Simulation summary

LAK ΔSCF on r²SCAN geometries predicts that a Ga atom (with a share of the trapped electrons; neighbours O at 1.86, 1.89 and 2.14 Å; nearest metal Zn at 2.49 Å; 1.63 Å from the defect) at an O vacancy (charge 0; the missing O was bonded to 1 In, 1 Ga and 2 Zn; nearest metals Ga at 1.6 Å, Zn at 1.9 Å, Zn at 2.5 Å, In at 2.5 Å and Ga at 3.5 Å) in amorphous InGaZnO4 (cooled at 3 K/ps) (remark: not checked against measurements; a learned potential made the glass) has a Ga 2p chemical shift in binding energy, referenced to the average of all Ga sites in the defect-free film of -0.93 eV.